Simulation summary

| Crystal | System | Theory | Remark | BE(C 1s) relative to E_vac of the surface prior to adsorption (single-line experimental calibration) [eV] |
|---|---|---|---|---|
| amorphous SiO2 with 4.1 OH per nm² | C atom (in a molecule with no bond to the surface; bonded to H, 2 C and Hf; one of 10 alike) of intact adsorbed HfCp2Me2, coverage 0.69 per nm² | HSE06 ΔSCF on r2SCAN+rVV10 geometries | its lab check passed, but had no case like this; one small patch, and a learned potential made the glass; the surface is metastable, as it has a lower form | 289.86 |